Computed values

| Formula | Method | Result |
|---|---|---|
| CH2CCHCCH adsorbed on Al-terminated RuAl(100) | rev-vdW-DF2 | minimum adsorbate–surface C–Al distance 2.06 Å; minimum adsorbate–surface C–Ru distance 2.15 Å; internal C-H bond length of the adsorbate 1.10 Å; d_max(C-C) within the adsorbate 1.46 Å |
| CH3CCHC(CH3)O adsorbed on Al-terminated θ-CuAl2(001) | rev-vdW-DF2 | minimum adsorbate–surface C–Al distance 2.03 Å; minimum adsorbate–surface O–Al distance 1.83 Å; d_max(C-C) within the adsorbate 1.54 Å; internal C-O bond length of the adsorbate 1.31 Å |